Simulation summary

[r2SCAN] ZrNi2Ge (space group P63/mmc): a = 4.029 Å, c-axis lattice parameter = 8.104 Å, ρ_calc = 8.198 g/cm^3, ⟨dNN⟩ = 2.490 Å, shortest Ni nearest-neighbour distance = 2.426 Å, maximum first-shell Ni–neighbour separation r_max = 2.714 Å
[SevenNet-0 (machine-learned potential)] NbWCo9Cu (space group R3m): ΔEf = 0.0 eV per atom